Crystal, Space group, Case, Theory, Remark, Result
B in place of Ga paired with Sc in place of Ga at the 180° domain wall on (10-10) in wurtzite GaN, -, "the zigzag inversion boundary IDB*, charge 0, defect at (0.333, 0.667, 0) and (-0.667, -0.333, 0) of the non-polar parent's cell, one defect per 99 Å² of wall", HSE06 on r2SCAN+rVV10 geometries, not checked against measurements, "trapping energy of the defect at the domain wall, positive if attractive 0.270 eV; abs(ΔE) between the two domains 0.000 eV"
gas-phase reaction ReO3I → ReO3 + I, -, -, ωB97M(2)//PBE0-D3(BJ), -, BDE_298 290.5 kJ/mol
wurtzite AlN(0001) sandwiched between short-circuited Hf(0001) electrodes, -, "8 cation planes thick, hcp Hf strained to fit the film, single domain, planes counted from the interface that the polarization points away from", r2SCAN+rVV10, not checked against measurements; an interface reacted, out-of-plane component of the cation–anion relative polar displacement for cation layer 7 0.59 angstrom; out-of-plane component of the cation–anion relative polar displacement for cation layer 8 0.62 angstrom
Ir(CH2CHCH2)(CO) adsorbed on Si-terminated IrSi(011) (axes b < a < c), -, -, r2SCAN+rVV10//rev-vdW-DF2, the same calculation in rev-vdW-DF2 missed its lab check, "energy of formation from Ir(s), CH4(g), H2O(g) and H2(g) 3.68 eV"
Al at the coincidence interface of Ir(111) with N-terminated TiN(111), -, "most stable site, one solute atom per 1.02 nm², matched at 16:13 surface cells, rotated by 13.9°, TiN strained by 0.8% and 0.8%", r2SCAN meta-GGA, "an idealized interface, with no sites tried inside the TiN", distance from the Al solute to the nearest N atom 1.89 angstrom; distance from the Al solute to the nearest Ir atom 2.52 angstrom; QTAIM charge of the Al solute 2.28 e; Voronoi cell volume of the Al solute 15.6 Å^3
a single Cu adatom on bare TiN(100), -, -, rev-vdW-DF2, the same calculation in r2SCAN+rVV10 missed its lab check on barriers; the program warned about an electronic state, adatom migration barrier for hopping in the most favorable direction 0.012 eV
tungsten, No. 229, "freestanding 0.9-nm-thick (110)-oriented thin film, 4-monolayer film, J ∥ [001], 300 K", r2SCAN meta-GGA, not checked against measurements, "ballistic conductance per unit width 16.0 G₀/nm; ballistic conductance per unit cross-sectional area 1.38 ×10¹⁵ S/m²; ballistic conductance per area normalized to the bulk value 1.58; relative conductivity σ/σ_bulk (constant-τ approximation, same τ for both) 1.35"
free pair of neutral rhodium and lanthanum atoms, -, "energy: CM frame, scattering: classical, potential: repulsive part, state: lowest found", scalar-relativistic ωB97M-V, not checked against measurements, transport cross-section σ_tr at E = 100 eV 4.95 Å²; transport cross-section σ_tr at E = 300 eV 3.40 Å²; transport cross-section σ_tr at E = 1000 eV 1.99 Å²; transport cross-section σ_tr at E = 3000 eV 1.08 Å²
"NH2/NH-terminated amorphous Si3N4 (4.3 NH2/nm², 4.3 NH/nm²)", -, "reaction N-H* + SiMe2Cl2 → N-SiMe2Cl* + HCl (SiMe2Cl2 = dichlorodimethylsilane), in-plane cell area 1.16 nm²", r2SCAN+rVV10, not checked against measurements; its edge-sharing tetrahedra may be unusually reactive; one patch of a glass that a learned potential made; other bonds change too; the adsorbed by-product has given its proton to another atom; the slab has a lower form, reaction energy from the separated reactants to the adsorbed products -1.25 eV; energy cost of desorbing the volatile by-product 1.05 eV
InGaZnO4 (R3m) with Si on 4% of the In sites (4.9×10²⁰ cm⁻³), -, "crystal with Ga and Zn in separate layers, periodic array of neutral dopants, at the undoped r2SCAN lattice, no spin-orbit coupling", LAK on r2SCAN geometries, the same calculation in HSE06 missed its lab check, "band-filling shift of the absorption edge for as many electrons in the rigid bands of the dopant-free host 0.766 eV; m*_opt (undoped host, rigid bands, same electron concentration) 0.359 m_0; unscreened plasmon energy of the undoped host at matched electron density in the rigid-band approximation (RBA) 1.37 eV"
Mo(CH2CHCHCH2)(ads) on Mo(110), -, -, rev-vdW-DF2, -, total net Bader charge summed over the adsorbate atoms -1.11 e; adsorption-induced work function shift Δφ for a surface area of 1.12 nm² per adsorbate -0.79 eV; highest-frequency harmonic mode of the adsorbate 3052 1/cm
bare Ru(0001), -, "C atom (bonded to 2 H, C and S) of intact adsorbed BuSH, coverage 0.99 per nm²", r2SCAN ΔSCF on r2SCAN+rVV10 geometries, "its lab check passed, but had no case like this; at best metastable, as a reacted form is lower", BE(C 1s) relative to the Fermi edge with single-line experimental calibration 284.94 eV
clean monoclinic HfO2(-111) surface, -, "band of the antisymmetric deformation of CH3 bonded to N (mixed with the umbrella of CH3 bonded to N; the higher in wavenumber of 2 such; 2 modes per cell) at the reacting site after the step SiMe3(NMe2) → SiMe3* + NMe2*, 1.3 nm² per periodic cell", rev-vdW-DF2, not checked against measurements; the product may have lower forms, infrared intensity per cell for polarization perpendicular to the surface 4.7 km/mol
"Y-doped layered hexagonal Al0.67Sc0.33N (16.7% of cation sites, layers held flat)", -, "stress-free, Al24Sc16Y8N48 SQS supercell, one configuration", HSE06 on r2SCAN+rVV10 geometries, not checked against measurements, energy relative to the wurtzite-type (B4) structure 85.5 meV per formula unit
WN, Pm-3m, Si on W's site, r2SCAN meta-GGA, -, Bader charge on Si 2.33 e; local magnetic moment on Si 0.0 μ_B; Ω_rel -5.2 Å^3; shortest Si-N interatomic distance 1.94 angstrom
"HBr-treated amorphous InGaZnO4 (bare before treatment, 3.4 HBr/nm² adsorbed)", -, "reaction HBr(g) → HBr(surface, split or whole), 1.16 nm² slab cell", RPBE//r2SCAN+rVV10, "not checked against measurements; a rebuilt layer, which a real surface needn't reach; one patch of a glass that a learned potential made", mean energy of reaction for building up this coverage from zero -1.72 eV; mean ΔE_rxn from 1.7 nm⁻² up to this coverage -1.60 eV